First-principles data

Crystal; Symmetry; System; Method; Remark; Result
alpha-aluminum(III) oxide; -; Mg_Al-Mg_Al complex, charge 0, spin 1, about Ci symmetry, nucleus: O with 3 Al at 1.82 to 1.94 Å and 1 Mg at 1.94 Å, 2.86 Å from the atom with the most spin, mean of 2 alike; DD-PBE0 on HSE06 geometries; -; "¹⁷O isotropic hyperfine coupling constant -1.39 MHz; ¹⁷O anisotropic HFCC A_aniso (A∥ = A_iso + 2A_aniso) -2.20 MHz; nuclear quadrupole coupling constant of ¹⁷O 2.48 MHz; net spin within the atom's Voronoi cell 0.025 electrons"
amorphous In-Ga-Zn oxide (In:Ga:Zn = 2:1:2); -; "Zn atom (neighbours O at 1.98, 2.00 and 2.00 Å; H at 1.65 Å; nearest metal In at 2.94 Å; 1.65 Å from the defect) at interstitial H (charge -1; as H on metal; nearest metals Zn at 1.7 Å, Ga at 2.0 Å, Zn at 2.0 Å, Ga at 3.1 Å and Zn at 3.2 Å)"; LAK ΔSCF on r2SCAN geometries; "not checked against measurements; a learned potential made the glass; usually not the lowest form at this charge; without the cell's charged background, about 0.2 eV higher per unit of positive charge"; ΔE_B(Zn 2p) with respect to the pristine-film Zn average 0.16 eV
Si-site Ta at the symmetric tilt grain boundary with (114) boundary plane and [11̄0] tilt axis in C11b WSi₂; -; segregation site: most open Si, boundary area per solute atom = 0.82 nm²; DFT (r2SCAN); not checked against measurements; impurity segregation energy with respect to a substitutional lattice site in bulk WSi₂ (negative if bound) -2.02 eV
chlorinated m-HfO₂(1̄11) with 2.3 terminal Cl per nm² plus 6.9 bridging Cl per nm²; -; O atom (bonded to C, and to Hf of the surface) of intact adsorbed HCOOH, surface concentration Γ = 0.76 nm⁻²; r2SCAN ΔSCF on r2SCAN+rVV10 geometries; not checked against measurements; "O 1s XPS chemical shift referenced to the O atom bonded to C in the free HCOOH molecule 0.08 eV; initial-state term of ΔE_B(O 1s) relative to O attached to C in HCOOH gas 2.03 eV; final-state relaxation contribution to the O 1s chemical shift from oxygen bonded to carbon in the free HCOOH molecule -1.95 eV"
aqueous Si-C bond breaking by two HF etchant molecules in the Si(OH)F₂-CH₃ cluster model of low-k carbon-doped oxide; -; microsolvated by 3 additional H2O, c(preassociated etchant) = 1 mol/L, associative path; PBE0-D3(BJ)/SMD//B3LYP-D4; "this method missed its lab check; a structure keeps a stray imaginary mode"; Gibbs energy of the first transition state relative to the separated reactants (2 Si-F bonds form and 3 H transfers, 25 °C) 145.6 kJ/mol
a-SiC:H with 42 at.% H (modeled as Si₄₀C₄₄H₆₀); -; reaction Si-H + HBr → Si-Br + H2 of one molecule with one Si-H bond, for one reaction site picked to give a low-energy product, where H bonded to 1 Si is displaced from Si bonded to 1 H and 3 C, breaking a 1.49 Å bond; r2SCAN+rVV10; "this method missed its lab check on reaction energies; the glass is a bond-switching model"; "ΔG of reaction with the byproduct outgassed at 25 °C, 1 bar per gas -1.02 eV; ΔG of reaction with the byproduct outgassed at 400 °C, 1 bar per gas -0.94 eV; ΔG of reaction with the byproduct outgassed at 900 °C, 1 bar per gas -0.86 eV"
amorphous Ga-Zn-O with Ga:Zn = 2:1; -; O atom (bonded to 3 Ga at 1.87 to 1.89 Å), quenched structure 6, no defects; r2SCAN with semicore states; "such values missed their lab check; a learned potential made the glass"; electric quadrupole coupling constant C_Q of the O-17 nucleus 5.70 MHz
short-circuited W(110)/HfO₂(001)/W(110) capacitor with a polar Pca2_1 film; -; 8 cation planes thick, bcc W strained to fit the film, abrupt single-domain model, polarization counted from cubic fluorite, with 1/2 N added for each outermost cation at its top interface, polarized toward the top interface, at the interface that the polarization points away from; r2SCAN+rVV10; not checked against measurements; "density of atomic contacts across the interface between film-side O and electrode-side W 19.1 per nm²; shortest contact distance between film O and electrode W atoms 2.06 angstrom; ⟨d⟩ of O(film)–W(electrode) contacts 2.18 angstrom; density of atomic contacts across the interface between film-side Hf and electrode-side W 29.3 per nm²; shortest contact distance between film Hf and electrode W atoms 2.92 angstrom; ⟨d⟩ of Hf(film)–W(electrode) contacts 3.45 angstrom"
zinc-blende Si₀.₅Ge₀.₅; F4̄3m, #216; Mn_Si, an ordered alloy, charge +1, spin 1, about Td symmetry, nucleus: Mn with 4 Ge at 2.51 Å, part of the defect and with the most spin; PBEsol on HSE06 geometries; "transition-metal guests' couplings missed their lab check; may be spin-contaminated; the orbital term is left out, and may be large"; "A_iso(⁵⁵Mn) -53.8 MHz; uniaxial hyperfine parameter b of manganese-55 (defined by A∥ = a + 2b) 0.00 MHz"
bilayer of PtSSe (S-Pt-Se from the bottom) on PtSSe (Se-Pt-S from the bottom) with its upper layer shifted 5/6 of the cell's long diagonal from AcB BaC stacking; -; sites lettered from the bottom, anions in capitals, AcB CbA is at 1/3; r2SCAN+rVV10; not checked against measurements; "energy relative to the AcB CbA stacking 52.87 meV per unit cell; interlayer distance between facing atomic planes 3.325 angstrom"
clean Ir(111); -; ordered monolayer of the phosphonic acid C12H27O3P (R-PO(OH)2 → RPO3* + H2, R = dodecyl); BEEF-vdW on rev-vdW-DF2 geometries; this kind of calculation missed its lab check; energetically most favorable coverage on a per-molecule basis (out of 3.93, 4.49 and 5.24) 3.93 molecules/nm²
uncovered (101̄0) surface of hexagonal wurtzite-type ZnO; -; ordered monolayer of the sulfonic acid C8H18O3S (R-SO3H → RSO3* + H*, R = octyl, H* on a surface anion); BEEF-vdW on rev-vdW-DF2 geometries; "not checked against measurements; a small difference, which magnifies errors"; "reaction energy ΔE_r per molecule inserted into the monolayer (from 2.39 to 2.98 molecules/nm², negative if downhill) -3.7 eV; reaction energy ΔE_r per molecule inserted into the monolayer (from 2.98 to 3.98 molecules/nm², negative if downhill) -1.9 eV"
β-Si3N4(0001) with 6.0 NH2 and 6.0 NH per nm²; -; "etch step (*N)2Si(OH)2 + H2O(g) + NH3(g) → (*N)Si(OH)3 + *NH + NH3(g) (H2O breaking the Si-N back bond, with NH3 as the proton's relay; once the site has reacted with 1 H2O; the site also has a dative bond to *NH2), 1.50 nm² cell"; r2SCAN+rVV10; -; ΔZPE of co-adsorption of both reactants, pre-reaction 0.18 eV
polar orthorhombic HfO₂ (space group Pca2_1) with 6.25% of the cations replaced by Sr and 6.25% by W; -; zero stress, single Hf₂₈Sr₂W₂O₆₄ SQS cell, homogeneous polarization switching with polar and spacer layers interchanged; DFT (r2SCAN); not checked against measurements; "relative energy of the reversed state (initial state = 0, dopants not redistributed) -7.0 meV per formula unit; P_s along c (ΔP/2) 50.1 μC/cm2"
amorphous In-Zn-O with In:Zn = 1:5; -; "O atom (bonded to 4 Zn; 2.57 Å from the defect) at interstitial H (charge -1; as H on metal; nearest metals Zn at 1.6 Å, Zn at 1.7 Å, Zn at 2.9 Å, Zn at 3.2 Å and Zn at 3.2 Å)"; LAK on r2SCAN geometries; "such values missed their lab check; a learned potential made the glass; usually not the lowest form at this charge; includes a lasting rearrangement of the glass"; electric quadrupole coupling constant C_Q of the O-17 nucleus 2.13 MHz
zinc-blende ZnS; F-43m; B on Zn's site; DD-RSH-CAM; "a charge may not be stable; this method missed its lab check on levels"; "ZPL position for hole capture by a center of charge 0 3.71 eV; Franck–Condon relaxation energy on hole trapping by the 0 charge state 1.16 eV; ⟨ħω⟩ (h⁺ capture, initial q = 0) 27 meV; lower limit of the Huang-Rhys parameter for hole capture at q = 0 43.0; classical energy barrier for hole capture by multiphonon emission at charge 0 1.41 eV; peak photon energy emitted if hole capture by the 0 charge state is radiative 2.55 eV"
SiH₂Cl₂ adsorbed on Pt(111)-(2×2)-O with 0.25 ML O in fcc hollows; -; coverage 0.94 per nm², reacted: split into SiCl2 (on O and Pt), H (on Pt) and OH (with O from the surface, unbound), 2 Si-H bonds opened; rev-vdW-DF2; "not checked against measurements; other products may be lower"; reactive adsorption energy from the gas (negative if exothermic) -3.55 eV
tetragonal TiAl (titanium monoaluminide); P4/mmm, #123; bound Br–vacancy pair, with the vacancy on the Ti site,, Br with 4 Ti and 8 Al neighbors; DFT (r2SCAN); run without spin, though r2SCAN would give the crystal moments; "Bader charge on Br -1.02 e; volume of the Br atom's Bader basin 21.2 Å³"
reactant complex of the gas-phase abstraction Rh(MeCp)(chd) + F → Rh(cyclo[C(CH2)CHCHCHCH])(chd) + HF; -; "doublet; chd: 1,3-cyclohexadiene"; r2SCAN-D4//ωB97X-D3(BJ); not checked against measurements; ΔH(298 K) relative to separated reactants -231.2 kJ mol⁻¹
GaSb (gallium(III) antimonide); -; Hᵢ-Hᵢ complex, charge 0, C1 but nearly Cs symmetry, local vibrational mode: the highest of 4, mainly a stretch of H-H; DFT (r2SCAN); -; "harmonic vibrational wavenumber 4110 cm^-1; harmonic vibrational frequency (64-site supercell, single k-point) 4092 cm^-1; harmonic LVM frequency ω after D substitution of both H atoms in the defect 2907 cm^-1"
clean Al(111); -; "B atom (in BCl2; bonded to 2 Cl, and to 2 Al of the surface) of the adsorbed product of the step BCl3 → BCl2* + Cl*, surface concentration Γ = 0.91 nm⁻²"; r2SCAN on r2SCAN+rVV10 geometries; the product may have lower forms; "ground-state Bader charge of B -0.01 e; Bader charge of B with the core hole (hole charge included) -0.80 e; ΔN_Bader of the adsorbate (core-hole state minus ground state, overestimates charge transfer) 1.01"
sinoite (disilicon dinitride oxide); -; Ni_Si, spin-polarized, total moment 5 μB at charge state +1 and 4 μB at charge state 0; DD-r2SCAN + one-dimensional multiphonon theory with HSE06 coupling; "the spin is unsure; from an extrapolated curve; near or past the s-wave limit, so it only shows fast capture; such values missed their lab check badly, and real capture can be far faster"; direct MPE hole capture cross section at 300 K (initial charge 0) 1.4e-14 cm²
(110)-oriented NiF₂ surface; -; reaction Ni* + F* + Ga(NMe2)3(g) → Ni(NMe2)* + GaF(NMe2)2(g) at a top Ni atom (originally bonded to 5 F), surface area of 1.20 nm² per cell; RPBE//r2SCAN+rVV10; not checked against measurements; reaction energy of the ligand's uptake 0.68 eV
non-crystalline In₂O₃; -; reaction In-O + NH3 → In-NH2 + H-O of one molecule with one In-O bond, for one 2.15 Å In–O linkage taken as typical, its attacked In having 5 bonds to O and its outgoing O bridging 4 In at 99°, 102° and 107° to the linkage; PBE0-D3(BJ) on r2SCAN+rVV10 geometries; "the same calculation in r2SCAN+rVV10 missed its lab check on reaction energies; a learned potential made the glass; other bonds change too; the search is unsure in glasses with a metal; the attacked bond doesn't fully break"; net reaction energy E_rxn (reference: molecule in vacuum and empty glass matrix, negative values favorable) 1.13 eV